formula & system & functional & remark & top-interface CBO shift from the stoichiometric-interface value [eV] \\
\hline
Al(111)/wz-Al0.67Sc0.33N(0001)/Al(111) heterostructure under short-circuit conditions & 8 cation planes thick, ordered alloy with zigzag chains of the rarer cation, fcc Al strained to fit the film, abrupt single-domain model, with 2/3 N added for each outermost cation at its top interface, polarized toward the top interface & r2SCAN+rVV10 & not checked against measurements; an electrode reconstructed; an electrode reconstructed in the reference capacitor & -0.16 \\
orthorhombic (Pca2_1) Hf0.5Zr0.5O2(001) ferroelectric capacitor with Ti-terminated TiN(111) electrodes at zero bias & ordered alloy slab spanning 8 cation planes, NaCl-structure TiN constrained to the film's in-plane lattice, one domain, abrupt interfaces, 1/6 extra oxygen per outermost cation at the top interface, P referenced to cubic fluorite and pointing at that interface & LDA on r2SCAN+rVV10 geometries & not checked against measurements; sensitive to spin; the reference film became distorted at an interface & 0.30 \\
a shorted capacitor of polar (Pca21) Hf0.5Zr0.5O2 (001) between Mo(110) electrodes & 8 cation planes thick, ordered alloy, bcc Mo strained to fit the film, abrupt single-domain model, polarization counted from cubic fluorite, with La in place of all the outermost cations and 1/2 O removed for each outermost cation at its top interface, polarized away from the top interface & PBEsol on r2SCAN+rVV10 geometries & not checked against measurements & 0.60 \\
short-circuited Ru(0001)/Hf0.5Zr0.5O2(111)/Ru(0001) capacitor with a polar Pca2_1 film & 6 cation planes thick, ordered alloy, hcp Ru strained to fit the film, abrupt single-domain model, polarization counted from cubic fluorite, with 1/2 O removed and 1/2 N added for each outermost cation at its top interface, polarized away from the top interface & RPBE on r2SCAN+rVV10 geometries & not checked against measurements & -0.14 \\
a shorted capacitor of polar (Pca21) Hf0.5Zr0.5O2 (001) between W(110) electrodes & 8 cation planes thick, ordered alloy, bcc W strained to fit the film, abrupt single-domain model, polarization counted from cubic fluorite, with Ti in place of all the outermost cations at its top interface, polarized toward the top interface & r2SCAN+rVV10 & not checked against measurements & 0.07 \\
Pt(111)/wz-Al0.67Sc0.33N(0001)/Pt(111) heterostructure under short-circuit conditions & 8 cation planes thick, ordered alloy with zigzag chains of the rarer cation, fcc Pt strained to fit the film, abrupt single-domain model, with 1/3 N removed and 1/3 O added for each outermost cation at its top interface, polarized toward the top interface & TASK on r2SCAN+rVV10 geometries & not checked against measurements & -0.84 \\
P4mm BaTiO3(001) ferroelectric capacitor with RuO2-terminated SrRuO3(001) top and bottom electrodes in short circuit & 17 cation planes thick, ending in BaO, cubic perovskite SrRuO3 strained to fit the film, abrupt single-domain model, with La in place of all the outermost cations at its top interface, polarized away from the top interface & r2SCAN+rVV10 & not checked against measurements; sensitive to spin; a band edge is near the Fermi level in r2SCAN+rVV10, so carriers may spill into the film; sensitive to spin in the reference capacitor & -0.70 \\
short-circuited Pt/PbTiO3/Pt heterostructure (tetragonal P4mm film, all layers (001)-oriented) & 17 cation planes thick, ending in TiO2, fcc Pt strained to fit the film, abrupt single-domain model, with Hf in place of all the outermost cations at its top interface, polarized away from the top interface & LDA on r2SCAN+rVV10 geometries & not checked against measurements; a band edge may be pinned at the Fermi level & -0.21 \\
Mo(110)/wz-Al0.67Sc0.33N(0001)/Mo(110) heterostructure under short-circuit conditions & 8 cation planes thick, ordered alloy with zigzag chains of the rarer cation, bcc Mo strained to fit the film, abrupt single-domain model, with 2/3 N added for each outermost cation at its top interface, polarized away from the top interface & r2SCAN+rVV10 & not checked against measurements; an electrode reconstructed & 0.72 \\
shorted thin-film capacitor of wurtzite-structured Al0.67Sc0.33N(0001) with Ti-terminated TiN(111) as top and bottom electrodes & 8 cation planes thick, ordered alloy with zigzag chains of the rarer cation, rock-salt TiN strained to fit the film, abrupt single-domain model, with 1/3 N removed for each outermost cation at its top interface, polarized away from the top interface & RPBE on r2SCAN+rVV10 geometries & not checked against measurements; the electrode is strained by up to 5.6% & -0.28 \\
P4mm PbTiO3(001) ferroelectric capacitor with SrO-terminated SrRuO3(001) top and bottom electrodes in short circuit & 17 cation planes thick, ending in TiO2, cubic perovskite SrRuO3 strained to fit the film, abrupt single-domain model, with Sn in place of all the outermost cations at its top interface, polarized away from the top interface & PBEsol on r2SCAN+rVV10 geometries & not checked against measurements; sensitive to spin; carriers spilled into the film in r2SCAN+rVV10, so barriers and fields reflect a pinned band edge, not the interface; sensitive to spin in the reference capacitor; carriers spilled into the film in r2SCAN+rVV10, so barriers and fields reflect a pinned band edge, not the interface in the reference capacitor & -0.15 \\